| formula | case | functional | remark | mean size of the quadrupole coupling C_Q of ⁶⁷Zn, highest of 7 quenched samples [MHz] | 1σ of the mean absolute ⁶⁷Zn C_Q over 7 quenched samples [MHz] |
|---|---|---|---|---|---|
| amorphous In-Zn-O with In:Zn = 5:1 | defect-free | HSE06 on r2SCAN geometries | such values missed their lab check; a learned potential made the glass | 23.9 | 1.7 |